DFT results

Formula; Theory; Remark; Effective work function [eV]
Ga3Co/a-Al2O3 interface; r2SCAN; "a learned potential made the glass; this method failed a lab check: effective work function on HfO₂"; 4.128